With r2SCAN+rVV10, we obtain for C8H5N4NaO4 (P-1) a ΔEf of -0.41 eV atom⁻¹.